[r²SCAN] FeTiHf (Imma): logarithmic derivative of the magnetic moment with respect to volume = 2.54, B = 121 GPa
[r²SCAN] PdCu4S4 (I-42m): ΔH_f = -0.2 eV/atom
[r2SCAN+rVV10] ordered Ta5Se0.5S1.5 (P4mm): interband part of Im ε(ω) at a photon energy of 3 eV = 12, interband part of Im ε(ω) at a photon energy of 5 eV = 13
[r2SCAN+rVV10] PuYRb2Se4 (P2/m): mean Rb Bader volume = 28.4 Å³, mean Y Bader volume = 15.6 Å³, mean Pu Bader volume = 21.8 Å³, mean Se Bader volume = 38.4 Å³
[r²SCAN] V2Ru5SiB2 (P4/mbm): average volume per atom = 12 Å³ per atom
[r2SCAN+rVV10] HfTl2Br4Cl2 (C2/m): energy spacing of the two uppermost valence bands = 0.00 eV
[r2SCAN+SOC] C18H28N4O8 (P-1): energy separation of the spin-split valence bands = 0.00 meV, valence-band linear Rashba/Dresselhaus spin-splitting coefficient = 0.00 eV Å, spin splitting Δ_CB = 0.00 meV, conduction-band spin-splitting coefficient α = 0.00 eV Å
[GW (G₀W₀@r2SCAN)] InCdAsS (R3m): calculated E_g^dir = 1.02 eV, quasiparticle weight at the valence band maximum = 0.75, quasiparticle renormalization factor Z at the CBM = 0.78, calculated band gap with SOC = 0.91 eV, calculated minimum vertical band gap in the presence of SOC = 0.91 eV